Computed values

rearranged form of bare monoclinic HfO2(001), after replacing 11.4 O per nm² by S, 1.05 nm² cell
functional: r2SCAN+rVV10
remark: a rebuilt layer, which a real surface needn't reach
Bader charge state (average net charge) of newly added S attached to 3 Hf: -1.11 e
mean S-Hf bond length for added sulfur bonded to 3 Hf: 2.562 angstrom

a-In-Zn-O (cation ratio In:Zn = 2:1), O atom (bonded to 4 In; 2.63 Å from the defect) at an O vacancy (charge +2; the missing O was bonded to 3 In; nearest metals In at 2.2 Å, In at 2.2 Å, In at 2.8 Å, In at 3.3 Å and In at 3.6 Å)
functional: r2SCAN
remark: such values missed their lab check; a learned potential made the glass; includes a lasting rearrangement of the glass; the sign means little, as η is near 1
electric quadrupole coupling constant C_Q of the O-17 nucleus: 1.54 MHz
asymmetry parameter η of the electric field gradient tensor: 1

first transition state in the aqueous cleavage of the Si-H bond of Si(GeH3)(SiH3)(OH)-H (a cluster model of SiGe) by HF, 3 further explicit waters, etchant at 1 mol/L, associative path; at this point: Si-F forms and 2 H transfers
functional: B3LYP-D4/C-PCM
length of the Si–H bond to the leaving group: 1.480 angstrom
imaginary frequency (absolute value): 469 cm^-1
forming Si–F bond distance: 2.054 angstrom
∠(incoming group···central atom–leaving group): 81 deg

B3 aluminium phosphide, N-on-P substitution (N_P), neutral
functional: PBEsol
direction-independent on-site spring constant k of nitrogen: 12.0 eV/Å²

electron-impact ion-pair formation from gas-phase InH2(AsH3) producing InH2⁻ and AsH3⁺
functional: PBE0-D3(BJ)//ωB97X-D3(BJ)
remark: not checked against measurements
0 K thermochemical limit for the reaction: 8.68 eV

vacancy of Pb at the head-to-tail 90° domain wall on (101) in tetragonal PbTiO3, charge -2, defect at (0, 0, 0) of the non-polar parent's cell, one defect per 89 Å² of wall
functional: r2SCAN+rVV10
remark: not checked against measurements; a lower bound
ΔE‡ for motion of the undefected domain wall, same area of wall: 0.043 eV

monoclinic HfO2(001)/amorphous SiO2 stack, Hf atom (bonded to 6 O at 2.04 to 2.30 Å and 1 H at 2.07 Å; bonded to the added H; 1.4 Å into the monoclinic HfO2 from the interface) at an O vacancy with added 2 H (charge +2; 0.9 Å into the monoclinic HfO2 from the interface) in a stack
functional: PBEsol ΔSCF on HSE06 geometries
remark: atoms' shifts narrowly missed their lab check; one small model of the interface; the frozen core made Hf's shifts 21% too large in test molecules
Hf 4f BE shift vs. the mean BE inside defect-free m-HfO2: 1.35 eV
initial-state Hf 4f binding-energy shift with respect to the mean peak position inside the monoclinic HfO2 without the defect: 1.37 eV
final-state (screening) contribution to the Hf 4f binding-energy shift with respect to the mean peak position inside the monoclinic HfO2 without the defect: -0.02 eV

cluster of 4 tungsten atoms on a bare (10-10)-oriented wurtzite ZnO substrate, lowest form found, unreacted with the surface
functional: rev-vdW-DF2
remark: the same calculation in r2SCAN+rVV10 missed its lab check; rests on an intact structure that is metastable against reacting with the surface
energy released per atom when isolated adatoms aggregate into the cluster (positive if exothermic): 2.90 eV
dissociation energy for loss of one atom as an isolated adatom: 4.01 eV
excess energy per atom relative to the bulk metal: 2.86 eV
binding energy per atom relative to free atoms (positive = bound): 5.87 eV
energy to split into supported clusters of 2 and 2 atoms: 3.30 eV

addition MoO2Cl2(g) + HCl(g) → MoO(OH)Cl3(g)
functional: transition-state theory with Eckart tunneling on CCSD(T)//ωB97X-D3(BJ)
remark: not checked against measurements; part of the path wasn't followed, so the barrier may be higher; may be far slower at low pressure; its basis overbinds saddles with such heavy atoms, so the barrier is probably too low
log10 k at 100 °C (high-pressure limit, k in cm³ molecule⁻¹ s⁻¹): -23.5
log10 k at 200 °C (high-pressure limit, k in cm³ molecule⁻¹ s⁻¹): -21.4
log10 k at 300 °C (high-pressure limit, k in cm³ molecule⁻¹ s⁻¹): -20.0
log10 k at 400 °C (high-pressure limit, k in cm³ molecule⁻¹ s⁻¹): -18.9

gas-phase reaction AsMe2(CF3) → AsMe2 + CF3
functional: a collision-limit estimate on ωB97M(2)//PBE0-D3(BJ)
remark: not checked against measurements
maximum possible log10 k∞ at 200 °C, k∞ in s⁻¹: -12.6
maximum possible log10 k∞ at 300 °C, k∞ in s⁻¹: -7.1
maximum possible log10 k∞ at 400 °C, k∞ in s⁻¹: -3.3

a free-standing (100) film of 8 cation layers cut from polar orthorhombic (Pca21) Hf0.5Zr0.5O2, polar axis c, Hf and Zr in alternate planes, in-plane lattice relaxed, with areas as cut, bare, faces named by its polarization as cut
functional: r2SCAN+rVV10
remark: not checked against measurements; the film left that phase as it relaxed, and what it became depends on the search
cation Bader charge averaged over cation layer 7 (layer 1 at the positive polar face): 2.65 e
cation Bader charge averaged over cation layer 8 (layer 1 at the positive polar face): 2.61 e

monoclinic HfO2(010) between TiN(001) electrodes, Hf atom (bonded to 6 O at 1.96 to 2.25 Å and 1 N at 2.88 Å; 2.8 Å from the defect's centre; 2.8 Å into the monoclinic HfO2(010) from the electrode's outer plane) at an O vacancy (2.0 Å into the monoclinic HfO2(010) from the electrode's outer plane) in a stack
functional: PBEsol ΔSCF on r2SCAN geometries
remark: atoms' shifts narrowly missed their lab check; one small model of the interface; the stack has a lower, rebuilt form; without the defect, a final state screened by an electron from the metal, up to 1 eV under the poorly screened one; the frozen core made Hf's shifts 21% too large in test molecules
Hf 4f core-level shift relative to the same atom in the defect-free structure: -0.49 eV
Hf 4f initial-state shift referenced to the same atom without the defect: -0.31 eV
final-state (screening) contribution to the Hf 4f binding energy shift relative to the same atom in the defect-free structure: -0.18 eV

monoclinic P21/c ZrO2 with 3.12% cation-site Mg doping and 1.56% of O sites vacant for charge compensation, clamped to the polar phase's (001) plane at -3% biaxial strain, in its own lowest orientation, one quasi-random Zr31MgO63 cell
functional: r2SCAN+rVV10
β angle: 97.6 deg
average volume per cation: 33.65 Å3
mean biaxial stress (tension positive): -13.9 GPa

amorphous SiO2 with 4.1×10¹⁴ OH/cm², reaction O-H* + HfCp2Cl2 → O-Hf(C5H5)Cl2* + CpH (HfCp2Cl2 = dichlorobis(cyclopentadienyl)hafnium) at a full inhibitor layer of acetic acid (bound by AcOH + OH* → C2H3O2* + H2O; 3.4 per nm²), 1.45 nm² cell
functional: r2SCAN+rVV10
remark: not checked against measurements; a spectator ligand has slipped on or left its metal; one patch of a glass that a learned potential made; the slab has a lower form
ETS relative to the separated reactants: 2.53 eV
barrier height measured from the adsorbed state: 3.47 eV
transition-state energy difference between the inhibited and uninhibited surfaces (inhibited − uninhibited, each at its best site): 2.46 eV
energy of the adsorbed products relative to the separated reactants: 1.33 eV

gaseous tBuF, name: tert-butyl fluoride
functional: r2SCAN-D4//ωB97X-D3(BJ)
adiabatic ionisation energy: 10.06 eV

freestanding (001)-oriented monoclinic ZrO2 (P21/c) thin film with a thickness of 5 cation layers, bare
functional: r2SCAN+rVV10
remark: the same calculation in HSE06 missed its lab check; the k-mesh can miss a band edge
IE from the bulk valence band edge (two-face mean): 7.62 eV

the reaction CH3CH(CH3)NCHCH* → CH3CH(CH3)N* + C2H2* on Ni/Si-terminated NiSi(111)
functional: harmonic transition-state theory on optB88-vdW//rev-vdW-DF2
remark: the same calculation in rev-vdW-DF2 missed its lab check on barriers; the surface itself rearranges
log10(kf/s⁻¹) at 200 °C: -1.0
log10(kf/s⁻¹) at 300 °C: 1.4
log10(kf/s⁻¹) at 400 °C: 3.1
log10 of the reverse reaction rate per site in s⁻¹ at unit coverages and 300 °C: -0.1

a-In2O3, In atom (bonded to 6 O at 2.10 to 2.52 Å), defect-free, quenched sample 1
functional: r2SCAN
remark: such values missed their lab check, which had only other elements; a learned potential made the glass
¹¹⁵In NQCC (C_Q): 271 MHz
asymmetry parameter η of the electric field gradient tensor: 0.16

Σ37 (743)[-111] symmetric tilt grain boundary in bcc Ta
functional: RPBE
remark: not checked against measurements; the work of separation may be too high; may not be converged; may depend on the cell's size
interfacial work of separation: 4.30 J/m²

reaction Ru(N2)(g) + e⁻ → Ru⁻(g) + N2⁺(g) + e⁻
functional: r2SCAN-D4//ωB97X-D3(BJ)
remark: not checked against measurements; an atom's spin-orbit lowering may be too small
0 K thermochemical limit for the reaction: 15.68 eV

Mo2O2Cl8 as a crystalline solid, molecular crystal, space group P-1, 1 formula unit per primitive cell
functional: PBE0-D4//rev-vdW-DF2
remark: the same calculation in rev-vdW-DF2 missed its lab check on differences between like compounds; melting and decomposition are ignored
vapour pressure at -25 °C expressed as log₁₀(p/Pa): 0.7
vapour pressure at 25 °C expressed as log₁₀(p/Pa): 3.1
vapour pressure at 75 °C expressed as log₁₀(p/Pa): 4.8
T_sub at a vapor pressure of 1 Torr: 275 K

antipolar Hf0.5Zr0.5O2 (orthorhombic, Pbca, No. 61) with cation-site occupancies of 3.12% La and 3.12% Al and a compensating O-site vacancy fraction of 1.56%, stress-free, one quasi-random Hf15Zr15LaAlO63 cell
functional: r2SCAN
remark: not checked against measurements
smallest of the three pseudocubic lattice parameters: 5.026 angstrom
intermediate pseudocubic lattice parameter: 5.088 angstrom
length of the longest pseudocubic cell edge: 5.244 angstrom

gas-phase dissociative electron attachment e⁻ + CoCp(CO)2 → CoCp(CO)⁻ + CO
functional: CCSD(T)//ωB97X-D3(BJ)
remark: not checked against measurements; some of this molecule's thresholds have a large triples correction
0 K thermochemical limit for the reaction: 0.83 eV

gas-phase reaction Al(CH3CH(CH2)CH3)2(iPr-amd) → Al(CH3CH(CH2)CH3)(iPr-amd)(CH3) + CH3CHCH2, iPr-amd: N,N'-diisopropylacetamidinate
functional: ωB97M-V//PBE0-D3(BJ)
remark: this method missed its lab check on main-group barriers
Eyring activation enthalpy at 298 K (single step): 233.1 kJ mol⁻¹

low-density amorphous InGaZnO4 (4.75 g/cm³), Zn atom (bonded to 3 O; to 4 O without the defect; 2.64 Å from the defect) at interstitial H (charge -1; as a hydroxyl; nearest metals Zn at 2.6 Å, In at 2.7 Å, Ga at 2.7 Å, Zn at 2.8 Å and Ga at 2.9 Å)
functional: LAK on r2SCAN geometries
remark: such values missed their lab check; a learned potential made the glass; metals trap two of the electrons, and in HSE06 such forms are almost never as stable as charge +1; includes a lasting rearrangement of the glass; the sign means little, as η is near 1
nuclear quadrupole coupling constant C_Q of ⁶⁷Zn: 22.2 MHz

gaseous In(vinyl)2⁻, anion of: divinylindium
functional: ωB97M-V//ωB97X-D3(BJ)
spin multiplicity of the ground state: 1

alpha-Al2O3 in R-3c, P on O's site, charge +5, P relaxed off the site, like an interstitial beside a vacancy, no free-carrier scattering, averaged over directions
functional: HSE06 (partly with r2SCAN force constants) + T-matrix and Boltzmann transport
remark: the same calculation in r2SCAN missed its lab check on dopants that give free carriers; the defect's scattering is probably a little low
lattice thermal conductivity at 300 K for a defect concentration of 1 × 10¹⁷ cm⁻³: 37.3 W m⁻¹ K⁻¹
phononic thermal conductivity at 300 K with 1 × 10¹⁸ defects per cubic centimeter: 37.0 W m⁻¹ K⁻¹
kL (300 K, defect conc. 1e19 cm⁻³): 34.3 W m⁻¹ K⁻¹
kph (300 K, defect conc. 1e20 cm⁻³): 22.7 W m⁻¹ K⁻¹
κph (T = 300 K, n_def = 1 × 10²¹ cm⁻³): 10.1 W m⁻¹ K⁻¹

clean (0001) surface of ruthenium, reaction [C3H8N]* + HfCp(NMe2)3 → NMe2* + [C3H8N]Hf(C5H5)(NMe2)2* (HfCp(NMe2)3 = (cyclopentadienyl)tris(dimethylamido)hafnium) at a full inhibitor layer of trimethylamine (bound by NMe3 → C3H8N* + ½ H2; 3.2 per nm²), less one molecule per cell,, 1.57 nm² cell, gas at 10 Pa
functional: transition-state theory on r2SCAN+rVV10
remark: not checked against measurements; an unconfirmed saddle; with estimated vibrations
log10 of the pre-exponential factor for the reaction from the adsorbed state in s⁻¹ at 250 °C: 8.4
decadic logarithm of the rate coefficient in s⁻¹ for reaction out of the adsorbed state at 250 °C: -8.3

bare RuAl (110) substrate, surface Al atom (bonded to 6 Ru and 4 Al, and to I and Hf of the adsorbate; 0.1 Å below the adsorbate-free surface's top heavy atom; one of 2 alike) beside intact adsorbed HfI4, coverage 1.00 per nm²
functional: RPBE ΔSCF on r2SCAN+rVV10 geometries
remark: its lab check passed, but had no case like this; partly dissociated, with a bond stretched by over 18%; its calibration, in a metal, may not carry over
Al 2p3/2 core-level binding energy (CLBE, Fermi-level reference, aligned to one measured peak): 72.11 eV

ScAl7N8 in Cm, interstitial C, an ordered alloy
functional: HSE06
remark: a lower state may be missing; the host's gap may be too narrow; this method missed its lab check
(+3/+4) thermodynamic transition level above the valence band edge: 1.08 eV
(+3/+4) thermodynamic transition level below the conduction band edge: 4.29 eV
(+2/+3) thermodynamic transition level above the valence band edge: 1.39 eV
(+2/+3) thermodynamic transition level below the conduction band edge: 3.99 eV
(+1/+2) thermodynamic transition level above the valence band edge: 2.29 eV
(+1/+2) thermodynamic transition level below the conduction band edge: 3.08 eV

hexagonal gallium(III) nitride, complex formed by a Ga monovacancy and an Al-on-Ga substitution (V_Ga–Al_Ga), charge -1, spin 1, about C1 symmetry, nucleus: Ga with 4 N at 1.92 to 1.96 Å, 1.92 Å from the atom with the most spin, the 3rd highest in isotropic coupling's size of 3 such
functional: r2SCAN on HSE06 geometries
remark: the isotropic part lacks core polarization; in a test radical the isotropic part was over 25% off the all-electron value
Fermi contact term for ⁶⁹Ga: -49.3 MHz
b(⁶⁹Ga) (axial hf term, A∥ = a + 2b): 0.64 MHz

single Cl atom bound to the Si-terminated tetragonal MoSi2(112) slab already carrying 19.4 Mo adatoms per nm², 1.24 nm² cell
functional: rev-vdW-DF2
remark: this method missed its lab check on clean surfaces; the surface itself rearranges; the layer rearranges into a lower form than its reference
adsorption energy E_ads (negative = bound): -5.02 eV
adsorption energy relative to that on the clean surface (positive = destabilized): -1.24 eV